Computed values

Compound & System & Theory & Remark & Result \\
\hline
c-BN & Fe on the B site, charge -1, spin 2, about D2d symmetry, nucleus: B with 4 N at 1.50 to 1.59 Å, 2.6 Å from the atom with the most spin, mean of 8 alike & r2SCAN on HSE06 geometries & in a test radical the isotropic part was over 25% off the all-electron value & isotropic ¹¹B hyperfine coupling a 0.66 MHz; axial ¹¹B hyperfine coupling b (A∥ = a + 2b) 1.23 MHz \\
the reaction Al(N(CH3)2)Cl2* → AlCl2* + N(CH3)2* on Al-terminated Ni2Al3(10-11) & - & harmonic transition-state theory on r2SCAN+rVV10//rev-vdW-DF2 & the same calculation in rev-vdW-DF2 missed its lab check on barriers & log10 of the forward rate constant in s⁻¹ (200 °C) 1.6; log10 of the forward rate constant in s⁻¹ (300 °C) 3.8; log10 of the forward rate constant in s⁻¹ (400 °C) 5.3; log10 of the backward rate constant in s⁻¹ (300 °C, per site at unit coverages) 7.4; log10 of the reaction probability per collision from the gas (300 °C) 0.0 \\